DFT results

crystal & space group & functional & result \\
\hline
C$_{21}$H$_{16}$FN & P$\bar{1}$ & DFT-HSE06 & theoretical bandgap 3.5 eV \\
GdO(NO3) & Aem2 & DFT-HSE06 & theoretical minimum direct band gap 4.82 eV \\
monoclinic CaSi$_{2}$O$_{5}$ & - & DFT-r2SCAN & average QTAIM atomic volume of Ca 11.0 Å³; average QTAIM atomic volume of Si 2.7 Å³; average QTAIM atomic volume of O 12.8 Å³ \\
LaRh5Si2 & Immm & DFT-r2SCAN & electron occupation of the 3p subshell per silicon atom 2.6; E$_{F}$-referenced center of mass of the occupied Si 3p partial DOS -4.22 eV \\
SrIr$_{2}$Zn$_{2}$ & I4/mmm & DFT-r2SCAN & Sr 4d partial density of states at the Fermi level per eV per Sr atom 0.15; Ir 5d partial density of states at the Fermi level per eV per Ir atom 0.31; Zn 3d partial density of states at the Fermi level per eV per Zn atom 0.010 \\
Ho$_{5}$In$_{3}$ & I4/mcm & DFT-r2SCAN & average Bader charge of Ho 1.18 e; average Bader charge of In -1.97 e \\
vaterite-type ErBO$_{3}$ & C2/c & DFT-r2SCAN & compression modulus 188 GPa \\
Y$_{8}$CP$_{3}$S$_{4}$ & R$\bar{3}$m & DFT-r2SCAN & electron occupation of the 4d subshell per yttrium atom 2.0; electron occupation of the 2p subshell per carbon atom 3.4; E$_{F}$-referenced center of mass of the occupied C 2p partial DOS -2.14 eV; electron occupation of the 3p subshell per phosphorus atom 3.9; E$_{F}$-referenced center of mass of the occupied P 3p partial DOS -3.27 eV; electron occupation of the 3p subshell per sulfur atom 4.7 \\
Ni$_{4}$AuAl$_{5}$ & P4/mmm & DFT-r2SCAN & electron occupation of the 3d subshell per nickel atom 9.0; E$_{F}$-referenced center of mass of the occupied Ni 3d partial DOS -2.44 eV; electron occupation of the 5d subshell per gold atom 9.6; E$_{F}$-referenced center of mass of the occupied Au 5d partial DOS -5.98 eV; electron occupation of the 3p subshell per aluminum atom 2.4; E$_{F}$-referenced center of mass of the occupied Al 3p partial DOS -4.70 eV \\
HfZrN$_{2}$ & P6$_{3}$/mmc & DFT-r2SCAN & product of resistivity and electron mean free path along the least favourable axis 112 ×10⁻¹⁶ Ω m² \\
PaUS4 & I41/amd & DFT-HSE06 & theoretical minimum direct band gap 1.21 eV \\
VAu$_{3}$ & P4/mmm & DFT-r2SCAN & reflectance at 450 nm 57 %; reflectance at 550 nm 58 %; reflectance at 633 nm 60 %; reflectance at 650 nm 60 % \\
Ag(BF$_{4}$)$_{3}$ & R3c & DFT-r2SCAN & separation of the two highest valence bands in the VBM spin channel 0.00 eV; absolute energy difference between the majority- and minority-spin VBMs 0.07 eV \\
RbAg$_{2}$PSe$_{4}$ & I$\bar{4}$2m & r2SCAN+rVV10 & V/N 26 Å^3/atom \\
monoclinic UCs3Cl6 & No. 14 & r2SCAN+U & saturation magnetisation μ_0M_s 0.087 T \\
Ti$_{3}$Cr$_{8}$Al & R3m & DFT-r2SCAN & small-sphere absorption in water over the 400–700 nm range 9.9 μm²/μm³; small-sphere absorption in water over the 700–1350 nm range 2.8 μm²/μm³ \\